First-principles data

Q: What does PBE give for the (001) surface plane of B19 IrW [Pmma, orthorhombic] (4.9 Å thin film)?
A: The mean nearest-neighbor separation is 2.672 angstrom, the extent of the slab's atomic coordinates along the surface normal is 2.882 angstrom and the separation of the closest pair of atoms is 2.672 angstrom.

Task: estimate the r2SCAN result for the (010) surface plane of SnPbS₂ [Amm2, orthorhombic] (8.2 Å thin film).
Answer: mean nearest-neighbor separation 2.623 angstrom, extent of the slab's atomic coordinates along the surface normal 6.615 angstrom and separation of the closest pair of atoms 2.488 angstrom

Task: estimate the PBEsol result for the (010) surface plane of WHfO₄ [Pmmm, orthorhombic] (17.1 Å thin film).
Answer: mean nearest-neighbor separation 1.991 angstrom, extent of the slab's atomic coordinates along the surface normal 16.13 angstrom and separation of the closest pair of atoms 1.894 angstrom

Q: What does PBE give for the (111) surface of Ti3Sn [Pm-3m] (4.8 Å film)?
A: The mean nearest-neighbor separation is 2.759 angstrom, the extent of the slab's atomic coordinates along the surface normal is 3.029 angstrom and the separation of the closest pair of atoms is 2.682 angstrom.

Q: What does r2SCAN+rVV10 give for an atomically thin sheet of Ge₂Sb₂S₅ [P-3m1, trigonal] (2L)?
A: The mean nearest-neighbor separation is 2.670 angstrom, the thickness d from the bottommost to the topmost atom is 28.25 angstrom and the mean interlayer spacing ⟨d⟩ is 15.55 angstrom.

Q: What does PBE give for the (11-20) surface of NaSn2As2 [R-3m] (8.1 Å film)?
A: The mean nearest-neighbor separation is 2.745 angstrom, the extent of the slab's atomic coordinates along the surface normal is 6.560 angstrom and the separation of the closest pair of atoms is 2.646 angstrom.

Q: What does PBE give for the (11-20) surface of CdHgTe2 [P3m1] (4.7 Å film)?
A: The mean nearest-neighbor separation is 2.771 angstrom, the extent of the slab's atomic coordinates along the surface normal is 2.816 angstrom and the separation of the closest pair of atoms is 2.771 angstrom.

Q: What does PBE give for the (010) surface of Mg2ZnO3 [C2/m] (13.6 Å film)?
A: The mean nearest-neighbor separation is 2.082 angstrom, the extent of the slab's atomic coordinates along the surface normal is 11.98 angstrom and the separation of the closest pair of atoms is 2.007 angstrom.

Task: estimate the PBEsol result for the (11-20) surface plane of A-type Y₂O₃ (7.3 Å thin film).
Answer: mean nearest-neighbor separation 2.157 angstrom, extent of the slab's atomic coordinates along the surface normal 5.696 angstrom and separation of the closest pair of atoms 2.084 angstrom

Q: What does PBEsol give for a sheet of Zr2VWS8 (remark: not the ground state)?
A: The mean nearest-neighbor separation is 2.421 angstrom, the thickness d from the bottommost to the topmost atom is 3.060 angstrom, the cell parameter a is 6.796 angstrom, the length of lattice vector b is 11.81 angstrom, the average nearest-neighbor distance around V (CN = 6) is 2.395 angstrom and the average nearest-neighbor distance around W (CN = 6) is 2.419 angstrom.

Task: estimate the r2SCAN result for the (100) surface plane of ZrMgLi₂O₄ [I-4m2, tetragonal] (10.5 Å thin film).
Answer: mean nearest-neighbor separation 2.057 angstrom, extent of the slab's atomic coordinates along the surface normal 8.703 angstrom and separation of the closest pair of atoms 2.011 angstrom

Task: estimate the LDA result for the (10-10) surface of Al2InGaO6 [P-3m1] (10.9 Å film).
Answer: mean nearest-neighbor separation 1.878 angstrom, extent of the slab's atomic coordinates along the surface normal 10.44 angstrom and separation of the closest pair of atoms 1.722 angstrom